DFT results

| Formula | System | Functional | Core-level Cu 2p3/2 binding energy (from the Fermi level, calibrated to one measured line) [eV] | Core-level Cu 2p3/2 binding-energy shift (relative to the substrate's own line) [eV] |
|---|---|---|---|---|
| clean Cu(111) | surface Cu atom (bonded to 9 Cu, and to 2 C of the adsorbate; 0.1 Å above the adsorbate-free surface's top heavy atom; one of 2 alike) beside intact adsorbed C2H2, coverage = 1.14/nm2 | PBEsol ΔSCF on r²SCAN+rVV10 geometries | 932.88 | 0.07 |